When one Re atom on free-standing monolayer 1H-MoS2 with Re in place of one Mo (where it lands) is calculated with r2SCAN+rVV10, the q_Bader(Re) is 0.81 e.

When a Re-for-Al substitution in AuAl2 (purple plague) [Fm-3m, cubic] is calculated with r2SCAN, the Re Bader charge is 0.08 e, the local magnetic moment on Re is 0.82 μ_B, the defect relaxation volume is 0.2 Å³, the d_min(Re-Au) is 2.62 Å and the d_min(Re-Al) is 2.97 Å.

We ran r2SCAN on vacancy-mediated Re diffusion in Nb4N3 [I4/mmm, tetragonal] (substitutional on the Nb site, paired with V_Nb) and found that its Q_B(Re, TS) from Bader charge analysis is 0.50 e, its magnetic moment of Re at the transition state is 0.4 μ_B, its relaxation volume at the saddle point is -3.1 Å³, its minimum Re-N distance at the transition state is 2.02 Å and its minimum Re-Nb distance at the transition state is 2.55 Å.

We ran r2SCAN on interstitial Re in amorphous W50Si20N30 (inserted into the largest voids, then relaxed, average over sites) (remark: a learned potential made the glass) and found that its QTAIM charge of Re at the equilibrium position is 0.08 e, its volume enclosed by the zero-flux surfaces around Re at its equilibrium site is 16.0 Å³, its local magnetic moment of Re in the relaxed position is 0 μ_B and its nearest-neighbour distance from Re at its equilibrium position is 2.06 Å.

When interstitial Re in amorphous Hf41Si11N48 (inserted into the largest voids, then relaxed, average over sites) is calculated with r2SCAN (remark: a learned potential made the glass), the Bader charge of Re at the saddle point of the lowest-barrier hop is -0.76 e, the V_Bader(Re) at the lowest-barrier saddle point is 23.1 Å³, the on-site magnetic moment of rhenium at the saddle point of the lowest-activation-energy hop is 0.1 μ_B and the distance between Re and the closest neighboring atom at the saddle point of the lowest-barrier jump is 2.17 Å.